According to r2SCAN on HSE06 geometries, a substitutional sulfur impurity in C (carbon) in Fd$\bar{3}$m, No. 227 (charge +1, spin 1/2, about C3v symmetry, nucleus: C with 4 C at 1.53 to 1.54 Å, 3.82 Å from the atom with the most spin, mean of 3 alike) (remark: in a test radical the isotropic part was over 25% off the all-electron value) has a carbon-13 contact hyperfine coupling of 17.9 MHz and a dipolar part of the ¹³C hyperfine interaction, (A∥ − A$_{iso}$)/2 of 1.37 MHz. According to r2SCAN on HSE06 geometries, a substitutional cobalt impurity at the silicon site in zinc-blende silicon carbide (3C polytype, charge 0, spin 1/2, about Cs symmetry, nucleus: C with 3 Si at 1.86 to 1.90 Å and 1 Co at 1.93 Å, 1.93 Å from the atom with the most spin) (remark: in a test radical the isotropic part was over 25% off the all-electron value) has a carbon-13 contact hyperfine coupling of -7.53 MHz and a dipolar part of the ¹³C hyperfine interaction, (A∥ − A$_{iso}$)/2 of -4.74 MHz.